{"formula": "GaP (gallium monophosphide)", "sg": "No. 216", "case": "phosphorus recoil atom, one simulation of a primary knock-on atom with 4 bonds to gallium, 0 K cell of 144 atoms, launched with 13.1 eV roughly 3° off [100] and 52° from head-on toward a bonded neighbor, launch line passing 1.8 Å from the gallium atom 4.2 Å ahead", "xc": "r2SCAN molecular dynamics", "PKA displacement at t = 433.37 fs [Å]": 4.41, "PKA displacement at t = 652.5 fs [Å]": 4.08}
{"formula": "SiC", "sg": "F-43m", "case": "recoiling C atom, bonded to 4 Si, 184-atom cell at 0 K, kicked along [-0.2 -1 -0.57], 29° from pointing at a bonded neighbour, on a line that passes 0.9 Å from the Si atom 1.6 Å ahead, one trajectory after a recoil of 35.7 eV", "xc": "r2SCAN molecular dynamics", "PKA displacement at t = 2.35 fs [Å]": 0.55, "PKA displacement at t = 3.31 fs [Å]": 0.75, "PKA displacement at t = 4.84 fs [Å]": 1.02, "PKA displacement at t = 7.31 fs [Å]": 1.37, "PKA displacement at t = 10.6 fs [Å]": 1.84, "PKA displacement at t = 16.37 fs [Å]": 2.46}